Relaxed structures from a DFT study of Mo on Si's site paired with one Si vacancy in MoSi2 (I4/mmm)

They can include metastable forms and reference structures, such as a clean host or a free molecule. Learned potentials proposed many of the starting structures, and made any amorphous part.

A periodic cell (Mo101Si198), relaxed in r2SCAN:
299
Lattice="0 0 15.6363 0 -16.0089 0 16.0089 0 0" pbc="T T T"
Mo 6.41 -12.806 0.001
Mo 9.607 -12.807 0.002
Mo 16.007 -12.804 0.007
Mo 6.406 -9.603 0
Mo 9.606 -9.603 0
Mo 0.001 -6.404 0.002
Mo 3.205 -6.405 -0.001
Mo 6.405 -6.403 0
Mo 9.605 -6.402 0.001
Mo 12.806 -6.404 0
Mo 0 -3.207 0.001
Mo 6.406 -3.203 -0.001
Mo 9.605 -3.202 0
Mo 12.806 -3.203 0
Mo 9.607 -0.002 -0.001
Si 14.348 -11.146 1.248
Si 14.385 -14.46 1.262
Si 1.627 -14.434 1.264
Si 4.807 -14.414 1.286
Si 8.004 -14.41 1.29
Si 11.203 -14.414 1.289
Si 1.655 -11.182 1.262
Si 4.811 -11.207 1.288
Si 8.004 -11.207 1.29
Si 11.2 -11.203 1.289
Si 1.608 -8 1.289
Si 4.807 -8.002 1.289
Si 8.003 -8.004 1.29
Si 11.202 -8 1.288
Si 14.406 -7.997 1.289
Si 1.604 -4.802 1.29
Si 4.804 -4.801 1.29
Si 8.002 -4.799 1.29
Si 11.207 -4.8 1.29
Si 14.41 -4.801 1.29
Si 1.607 -1.605 1.286
Si 4.804 -1.602 1.288
Si 8.003 -1.601 1.29
Si 11.205 -1.604 1.289
Si 14.409 -1.608 1.288
Si 3.21 -12.815 2.607
Si 6.403 -12.812 2.623
Si 9.605 -12.81 2.621
Si 12.82 -12.816 2.608
Mo 15.94 -12.736 2.621
Si 0.01 -9.617 2.608
Si 3.213 -9.602 2.624
Si 6.399 -9.611 2.625
Si 9.603 -9.605 2.623
Si 12.799 -9.596 2.625
Si 0.004 -6.402 2.621
Si 3.204 -6.402 2.622
Si 6.403 -6.401 2.622
Si 9.602 -6.399 2.622
Si 12.808 -6.401 2.623
Si 0.006 -3.2 2.623
Si 3.202 -3.199 2.623
Si 6.397 -3.194 2.624
Si 9.603 -3.2 2.622
Si 12.814 -3.196 2.625
Si 0.008 -0.007 2.607
Si 3.212 -0.01 2.617
Si 6.402 0 2.623
Si 9.605 -0.001 2.622
Si 12.805 -0.01 2.624
Mo 1.593 -14.399 3.814
Mo 4.808 -14.408 3.9
Mo 8.011 -14.408 3.908
Mo 11.218 -14.411 3.909
Mo 14.408 -14.406 3.918
Mo 1.601 -11.204 3.919
Mo 4.793 -11.209 3.91
Mo 8.007 -11.207 3.908
Mo 11.217 -11.206 3.908
Mo 14.394 -11.192 3.941
Mo 1.604 -8.015 3.909
Mo 4.805 -8.003 3.909
Mo 8.005 -8.005 3.909
Mo 11.203 -8.001 3.91
Mo 14.408 -8.014 3.908
Mo 1.601 -4.809 3.908
Mo 4.803 -4.803 3.908
Mo 8.004 -4.801 3.909
Mo 11.207 -4.802 3.909
Mo 14.41 -4.804 3.908
Mo 1.602 -1.605 3.9
Mo 4.801 -1.598 3.908
Mo 8.005 -1.6 3.908
Mo 11.206 -1.603 3.909
Mo 14.412 -1.591 3.91
Si 6.386 -15.999 5.203
Si 3.121 -15.927 5.24
Si 6.386 -12.819 5.203
Si 9.606 -12.81 5.199
Si 12.804 -12.818 5.226
Si 0.012 -9.601 5.226
Si 3.216 -9.606 5.214
Si 6.401 -9.609 5.2
Si 9.603 -9.607 5.2
Si 12.783 -9.581 5.216
Si 0.004 -6.404 5.199
Si 3.202 -6.402 5.2
Si 6.402 -6.401 5.199
Si 9.603 -6.4 5.199
Si 12.809 -6.401 5.2
Si 0.013 -3.183 5.203
Si 3.193 -3.183 5.203
Si 6.399 -3.196 5.199
Si 9.604 -3.199 5.199
Si 12.812 -3.198 5.2
Si 9.605 0 5.2
Si 12.809 -0.013 5.214
Si 0.098 -15.936 5.258
Si 0.135 -12.941 5.304
Si 3.13 -12.904 5.258
Si 4.742 -14.409 6.54
Si 7.997 -14.408 6.529
Si 11.211 -14.41 6.534
Si 4.797 -11.217 6.526
Si 8 -11.213 6.528
Si 11.209 -11.212 6.534
Si 14.416 -11.213 6.543
Si 1.603 -8.008 6.535
Si 4.803 -8.004 6.531
Si 8.001 -8.005 6.529
Si 11.202 -7.999 6.534
Si 14.415 -8.006 6.534
Si 1.602 -4.795 6.529
Si 4.798 -4.795 6.527
Si 8.001 -4.798 6.528
Si 11.208 -4.798 6.529
Si 14.415 -4.797 6.528
Si 4.795 -1.592 6.522
Si 7.998 -1.595 6.527
Si 11.207 -1.6 6.531
Si 14.419 -1.594 6.525
Si 1.603 -1.539 6.54
Si 14.464 -14.414 6.557
Si 1.608 -11.261 6.558
Mo 6.414 -16.005 7.816
Mo 6.415 -12.81 7.817
Mo 9.606 -12.807 7.818
Mo 12.796 -12.812 7.824
Mo 0.005 -9.593 7.824
Mo 3.202 -9.593 7.82
Mo 6.406 -9.604 7.817
Mo 9.605 -9.605 7.818
Mo 12.805 -9.602 7.821
Mo 0.001 -6.403 7.818
Mo 3.204 -6.402 7.817
Mo 6.404 -6.402 7.817
Mo 9.604 -6.402 7.817
Mo 12.807 -6.402 7.818
Mo 0.004 -3.212 7.817
Mo 3.199 -3.211 7.816
Mo 6.404 -3.202 7.817
Mo 9.605 -3.201 7.817
Mo 12.807 -3.203 7.817
Mo 9.605 -0.001 7.817
Mo 12.796 0.001 7.82
Mo 3.247 -12.761 7.859
Mo 15.965 -12.763 7.859
Mo 3.243 -0.041 7.851
Mo 15.964 -0.044 7.859
Si 1.604 -14.41 8.972
Si 4.793 -14.409 9.108
Si 8.001 -14.409 9.106
Si 11.207 -14.411 9.109
Si 14.421 -14.411 9.115
Si 1.604 -11.219 9.115
Si 4.789 -11.223 9.105
Si 8 -11.209 9.106
Si 11.207 -11.208 9.108
Si 14.425 -11.223 9.11
Si 1.604 -8.004 9.109
Si 4.802 -8.007 9.106
Si 8.003 -8.004 9.106
Si 11.206 -8.003 9.108
Si 14.41 -8.005 9.108
Si 1.603 -4.798 9.106
Si 4.8 -4.796 9.105
Si 8.002 -4.799 9.106
Si 11.207 -4.8 9.106
Si 14.412 -4.797 9.106
Si 1.603 -1.59 9.108
Si 4.784 -1.581 9.101
Si 7.999 -1.597 9.105
Si 11.21 -1.599 9.106
Si 14.425 -1.586 9.105
Si 0.015 -15.999 10.427
Si 3.19 -15.996 10.424
Si 0.015 -12.821 10.43
Si 3.193 -12.821 10.428
Si 6.4 -12.809 10.435
Si 9.604 -12.808 10.436
Si 12.809 -12.809 10.438
Si 0.002 -9.606 10.438
Si 3.203 -9.609 10.436
Si 6.402 -9.608 10.434
Si 9.604 -9.606 10.436
Si 12.81 -9.607 10.435
Si 0.002 -6.402 10.436
Si 3.204 -6.402 10.436
Si 6.402 -6.402 10.435
Si 9.604 -6.401 10.436
Si 12.809 -6.401 10.436
Si 0.003 -3.198 10.435
Si 3.203 -3.197 10.434
Si 6.4 -3.197 10.433
Si 9.604 -3.2 10.435
Si 12.811 -3.199 10.434
Si 6.4 0 10.434
Si 9.604 -0.001 10.436
Si 12.811 0 10.436
Mo 1.603 -14.409 11.714
Mo 4.811 -14.409 11.734
Mo 8.007 -14.409 11.728
Mo 11.203 -14.408 11.728
Mo 14.402 -14.409 11.735
Mo 1.603 -11.199 11.735
Mo 4.81 -11.201 11.729
Mo 8.007 -11.204 11.728
Mo 11.204 -11.204 11.727
Mo 14.403 -11.2 11.73
Mo 1.602 -8.001 11.728
Mo 4.806 -8.002 11.727
Mo 8.005 -8.002 11.727
Mo 11.205 -8.002 11.726
Mo 14.407 -8.001 11.727
Mo 1.603 -4.805 11.728
Mo 4.805 -4.804 11.726
Mo 8.005 -4.802 11.726
Mo 11.205 -4.803 11.727
Mo 14.407 -4.804 11.728
Mo 1.602 -1.609 11.734
Mo 4.809 -1.606 11.729
Mo 8.006 -1.603 11.726
Mo 11.204 -1.603 11.727
Mo 14.404 -1.608 11.729
Si 0.003 -12.809 12.997
Si 3.207 -12.808 13.004
Si 6.404 -12.808 13.013
Si 9.604 -12.808 13.014
Si 12.807 -12.809 13.011
Si 0.002 -9.604 13.011
Si 3.205 -9.605 13.011
Si 6.404 -9.606 13.014
Si 9.604 -9.604 13.014
Si 12.806 -9.603 13.01
Si 0.002 -6.401 13.014
Si 3.205 -6.402 13.014
Si 6.405 -6.401 13.014
Si 9.603 -6.401 13.014
Si 12.806 -6.401 13.014
Si 0.002 -3.202 13.013
Si 3.204 -3.201 13.013
Si 6.403 -3.2 13.014
Si 9.604 -3.202 13.014
Si 12.808 -3.201 13.014
Si 0.002 -0.004 13.004
Si 3.205 -0.003 13.004
Si 6.404 -0.001 13.013
Si 9.604 -0.002 13.014
Si 12.808 -0.003 13.011
Si 1.607 -14.413 14.329
Si 4.81 -14.411 14.34
Si 8.005 -14.41 14.346
Si 11.202 -14.41 14.342
Si 14.407 -14.412 14.332
Si 1.606 -11.204 14.332
Si 4.81 -11.206 14.34
Si 8.005 -11.206 14.347
Si 11.2 -11.206 14.341
Si 14.407 -11.204 14.329
Si 1.604 -7.999 14.342
Si 4.808 -8 14.343
Si 8.004 -8.003 14.347
Si 11.2 -7.997 14.342
Si 14.409 -7.998 14.341
Si 1.604 -4.802 14.346
Si 4.805 -4.802 14.346
Si 8.004 -4.801 14.347
Si 11.205 -4.801 14.347
Si 14.409 -4.802 14.347
Si 1.604 -1.607 14.34
Si 4.806 -1.603 14.342
Si 8.004 -1.602 14.346
Si 11.203 -1.606 14.343
Si 14.409 -1.607 14.34
Mo 3.221 -12.805 15.616
Mo 12.796 -12.807 15.626
Mo 0.001 -9.593 15.626
Mo 3.207 -9.601 15.633
Mo 12.801 -9.598 15.63
Mo 3.205 -3.205 15.635
Mo -0.002 -0.018 15.616
Mo 3.208 -0.005 15.622
Mo 6.408 -0.002 15.635
Mo 12.804 -0.004 15.633

A periodic cell (Mo101Si198), relaxed in r2SCAN:
299
Lattice="0 0 15.6363 0 -16.0089 0 16.0089 0 0" pbc="T T T"
Mo 0.001 -12.807 0.007
Mo 6.407 -12.807 0
Mo 9.603 -12.807 0
Mo 6.405 -9.603 -0.001
Mo 9.604 -9.603 -0.001
Mo 0.001 -6.401 0
Mo 3.204 -6.402 -0.001
Mo 6.405 -6.403 -0.001
Mo 9.605 -6.403 -0.001
Mo 12.806 -6.402 -0.001
Mo 0.001 -3.204 0
Mo 3.204 -3.203 -0.001
Mo 6.405 -3.202 -0.001
Mo 9.605 -3.202 -0.001
Mo 12.806 -3.203 -0.001
Mo 6.405 -0.002 -0.001
Mo 9.604 -0.002 -0.001
Si 1.612 -14.419 1.275
Si 4.807 -14.412 1.289
Si 8.005 -14.408 1.29
Si 11.203 -14.412 1.289
Si 14.398 -14.418 1.275
Si 1.612 -11.195 1.275
Si 4.807 -11.202 1.289
Si 8.005 -11.205 1.29
Si 11.203 -11.202 1.289
Si 14.398 -11.195 1.275
Si 1.605 -8.001 1.289
Si 4.803 -8.004 1.289
Si 8.005 -8.005 1.29
Si 11.207 -8.004 1.289
Si 14.404 -8.001 1.289
Si 1.602 -4.802 1.29
Si 4.803 -4.802 1.29
Si 8.005 -4.802 1.289
Si 11.207 -4.802 1.29
Si 14.408 -4.802 1.29
Si 1.605 -1.604 1.289
Si 4.803 -1.601 1.289
Si 8.005 -1.6 1.29
Si 11.207 -1.601 1.289
Si 14.404 -1.604 1.289
Si 0 -16.003 2.604
Si 3.195 -16.002 2.618
Si 12.815 -16.002 2.618
Si 3.197 -12.807 2.604
Si 6.404 -12.807 2.619
Si 9.606 -12.807 2.619
Si 12.813 -12.807 2.604
Si 0 -9.61 2.604
Si 3.195 -9.612 2.618
Si 6.402 -9.605 2.622
Si 9.608 -9.605 2.622
Si 12.815 -9.612 2.618
Si 0.001 -6.403 2.619
Si 3.202 -6.405 2.622
Si 6.405 -6.403 2.622
Si 9.605 -6.403 2.622
Si 12.808 -6.405 2.622
Si 0.001 -3.202 2.619
Si 3.202 -3.199 2.622
Si 6.405 -3.202 2.622
Si 9.605 -3.202 2.622
Si 12.808 -3.199 2.622
Si 6.402 0.001 2.622
Si 9.608 0.001 2.622
Mo 0.002 -12.807 2.782
Mo 1.639 -14.446 3.897
Mo 4.806 -14.405 3.908
Mo 8.005 -14.407 3.909
Mo 11.204 -14.405 3.908
Mo 14.37 -14.446 3.897
Mo 1.639 -11.168 3.897
Mo 4.806 -11.209 3.908
Mo 8.005 -11.206 3.909
Mo 11.204 -11.209 3.908
Mo 14.37 -11.168 3.897
Mo 1.599 -8.002 3.908
Mo 4.805 -8.002 3.91
Mo 8.005 -8.005 3.909
Mo 11.205 -8.002 3.91
Mo 14.411 -8.002 3.908
Mo 1.601 -4.802 3.909
Mo 4.803 -4.802 3.909
Mo 8.005 -4.802 3.909
Mo 11.207 -4.802 3.909
Mo 14.409 -4.802 3.909
Mo 1.599 -1.603 3.908
Mo 4.805 -1.603 3.91
Mo 8.005 -1.6 3.909
Mo 11.205 -1.603 3.91
Mo 14.411 -1.603 3.908
Si 0.001 -15.975 5.209
Si 6.4 -16.005 5.2
Si 9.61 -16.005 5.2
Si 3.169 -12.807 5.209
Si 6.399 -12.807 5.2
Si 9.611 -12.807 5.2
Si 12.841 -12.807 5.209
Si 0.001 -9.638 5.209
Si 3.209 -9.598 5.215
Si 6.4 -9.609 5.2
Si 9.61 -9.609 5.2
Si 12.801 -9.598 5.214
Si 0.001 -6.409 5.2
Si 3.199 -6.407 5.2
Si 6.402 -6.405 5.198
Si 9.607 -6.405 5.198
Si 12.811 -6.407 5.2
Si 0.001 -3.196 5.2
Si 3.199 -3.198 5.2
Si 6.402 -3.2 5.198
Si 9.607 -3.2 5.198
Si 12.811 -3.198 5.2
Si 3.209 -0.007 5.215
Si 12.801 -0.006 5.214
Si 4.788 -14.399 6.528
Si 8.005 -14.405 6.528
Si 11.222 -14.399 6.528
Si 1.499 -14.305 6.499
Si 14.511 -14.305 6.499
Si 1.499 -11.308 6.499
Si 14.511 -11.309 6.499
Si 4.788 -11.214 6.528
Si 8.005 -11.208 6.528
Si 11.222 -11.214 6.528
Si 1.593 -8.019 6.528
Si 4.802 -8.005 6.531
Si 8.005 -8.006 6.528
Si 11.208 -8.005 6.531
Si 14.417 -8.02 6.528
Si 1.599 -4.802 6.528
Si 4.801 -4.802 6.528
Si 8.005 -4.802 6.529
Si 11.209 -4.802 6.528
Si 14.411 -4.802 6.528
Si 1.593 -1.585 6.528
Si 4.802 -1.599 6.531
Si 8.005 -1.598 6.528
Si 11.208 -1.599 6.531
Si 14.417 -1.585 6.528
Mo 3.199 -16.005 7.819
Mo 12.811 -16.005 7.819
Mo 3.211 -12.807 7.83
Mo 6.407 -12.807 7.819
Mo 9.603 -12.807 7.819
Mo 12.799 -12.807 7.83
Mo 0.001 -9.596 7.83
Mo 3.199 -9.608 7.819
Mo 6.404 -9.605 7.818
Mo 9.605 -9.605 7.818
Mo 12.811 -9.608 7.819
Mo 0.001 -6.4 7.818
Mo 3.202 -6.403 7.818
Mo 6.404 -6.403 7.818
Mo 9.606 -6.403 7.818
Mo 12.808 -6.403 7.818
Mo 0.001 -3.204 7.819
Mo 3.202 -3.202 7.818
Mo 6.404 -3.201 7.818
Mo 9.606 -3.201 7.818
Mo 12.808 -3.202 7.818
Mo 0.001 -0.009 7.83
Mo 6.404 0.001 7.818
Mo 9.605 0.001 7.818
Mo 0.001 -12.807 7.919
Si 1.604 -14.41 9.109
Si 4.799 -14.406 9.106
Si 8.005 -14.406 9.106
Si 11.211 -14.406 9.106
Si 14.406 -14.41 9.109
Si 1.604 -11.203 9.109
Si 4.799 -11.208 9.106
Si 8.005 -11.207 9.106
Si 11.211 -11.208 9.106
Si 14.406 -11.203 9.109
Si 1.599 -8.008 9.106
Si 4.795 -8.012 9.103
Si 8.005 -8.006 9.105
Si 11.215 -8.012 9.103
Si 14.411 -8.008 9.106
Si 1.6 -4.802 9.106
Si 4.801 -4.802 9.105
Si 8.005 -4.802 9.106
Si 11.209 -4.802 9.105
Si 14.41 -4.802 9.106
Si 1.599 -1.596 9.106
Si 4.795 -1.593 9.103
Si 8.005 -1.598 9.105
Si 11.215 -1.593 9.103
Si 14.411 -1.596 9.106
Si 0.001 -16.005 10.439
Si 3.2 -16.006 10.436
Si 12.81 -16.006 10.436
Si 0.001 -12.807 10.445
Si 3.199 -12.807 10.439
Si 6.403 -12.807 10.436
Si 9.607 -12.807 10.436
Si 12.811 -12.807 10.439
Si 0.001 -9.608 10.439
Si 3.2 -9.607 10.436
Si 6.403 -9.605 10.435
Si 9.607 -9.605 10.436
Si 12.81 -9.607 10.436
Si 0.001 -6.404 10.436
Si 3.202 -6.404 10.435
Si 6.403 -6.405 10.435
Si 9.607 -6.405 10.435
Si 12.808 -6.404 10.436
Si 0.001 -3.2 10.436
Si 3.202 -3.2 10.435
Si 6.403 -3.2 10.435
Si 9.607 -3.2 10.435
Si 12.808 -3.2 10.435
Si 6.403 0.001 10.435
Si 9.607 0.001 10.436
Mo 1.606 -14.412 11.735
Mo 4.807 -14.409 11.727
Mo 8.005 -14.409 11.727
Mo 11.203 -14.409 11.727
Mo 14.404 -14.412 11.735
Mo 1.606 -11.201 11.735
Mo 4.807 -11.205 11.727
Mo 8.005 -11.205 11.727
Mo 11.203 -11.205 11.727
Mo 14.404 -11.201 11.735
Mo 1.603 -8 11.727
Mo 4.805 -8.003 11.726
Mo 8.005 -8.003 11.726
Mo 11.205 -8.003 11.726
Mo 14.407 -8.001 11.727
Mo 1.602 -4.802 11.727
Mo 4.804 -4.802 11.726
Mo 8.005 -4.802 11.725
Mo 11.206 -4.802 11.726
Mo 14.408 -4.802 11.727
Mo 1.603 -1.604 11.727
Mo 4.805 -1.602 11.726
Mo 8.005 -1.602 11.726
Mo 11.205 -1.602 11.726
Mo 14.407 -1.604 11.727
Si 0 -12.807 13.013
Si 3.204 -12.807 13.014
Si 6.404 -12.807 13.015
Si 9.605 -12.807 13.015
Si 12.806 -12.807 13.014
Si 0.001 -9.604 13.014
Si 3.203 -9.604 13.014
Si 6.404 -9.604 13.015
Si 9.605 -9.604 13.015
Si 12.807 -9.604 13.014
Si 0.001 -6.403 13.015
Si 3.203 -6.403 13.015
Si 6.404 -6.403 13.014
Si 9.605 -6.403 13.014
Si 12.807 -6.403 13.015
Si 0.001 -3.202 13.015
Si 3.203 -3.202 13.015
Si 6.404 -3.202 13.014
Si 9.605 -3.202 13.014
Si 12.807 -3.202 13.015
Si 0.001 -0.001 13.014
Si 3.203 0 13.014
Si 6.404 0 13.015
Si 9.605 0 13.015
Si 12.807 0 13.014
Si 1.601 -14.407 14.342
Si 4.806 -14.408 14.344
Si 8.005 -14.408 14.346
Si 11.204 -14.408 14.344
Si 14.409 -14.407 14.342
Si 1.601 -11.207 14.342
Si 4.806 -11.205 14.344
Si 8.005 -11.205 14.346
Si 11.204 -11.205 14.344
Si 14.409 -11.207 14.342
Si 1.602 -8.002 14.344
Si 4.804 -8.003 14.345
Si 8.005 -8.003 14.346
Si 11.206 -8.003 14.345
Si 14.408 -8.002 14.344
Si 1.602 -4.802 14.346
Si 4.804 -4.802 14.346
Si 8.005 -4.802 14.347
Si 11.206 -4.802 14.346
Si 14.408 -4.802 14.346
Si 1.602 -1.603 14.344
Si 4.804 -1.602 14.345
Si 8.005 -1.602 14.346
Si 11.206 -1.601 14.345
Si 14.408 -1.603 14.344
Mo 3.215 -12.807 15.626
Mo 12.795 -12.807 15.626
Mo 0.001 -9.592 15.626
Mo 3.208 -9.599 15.629
Mo 12.802 -9.6 15.63
Mo 0 -0.013 15.626
Mo 3.208 -0.005 15.629
Mo 12.802 -0.005 15.63
